Calculated properties

[HSE06 hybrid DFT] Zr8C4O [P-4m2], B substituting for C (site 3 of 3), 1 in 8: density of electronic states g(E) within roughly 0.4 eV on either side of the Fermi level = 0.371 states/eV per atom
[HSE06 hybrid DFT] ZrCuGa [Pnma, orthorhombic], point defect Fe_Cu, substitution level 1/8 (remark: doubtful: this method may have relaxed the cell to another structure than the given one): density of electronic states g(E) within roughly 0.4 eV on either side of the Fermi level = 0.321 states/eV per atom
[SCAN+rVV10] monoclinic hafnia [P2_1/c, monoclinic], point defect As_O (3-fold site), substitution level 1/16: net spin magnetic moment per cell = 1 Bohr magnetons, largest single-site spin moment (m_max) = 0.346 Bohr magnetons
[HISS] Hf3ZrTaS10 [P3m1, trigonal]: density of electronic states g(E) within roughly 0.4 eV on either side of the Fermi level = 0.154 states/eV per atom